DFT results

gaseous RhCp(vtms), name: (cyclopentadienyl)(vinyltrimethylsilane)rhodium by ωB97M-V//ωB97X-D3(BJ) -> C 2p contribution to the hole orbital after ionisation without geometry relaxation 51 %, Rh 4d contribution to the hole orbital after ionisation without geometry relaxation 43 %, r_rms of the orbital vacated on vertical ionisation 2.0 angstrom
gaseous BPhCl2, name: dichloro(phenyl)borane by ωB97M-V//ωB97X-D3(BJ) -> C 2p contribution to the hole orbital after ionisation without geometry relaxation 98 %, r_rms of the orbital vacated on vertical ionisation 1.8 angstrom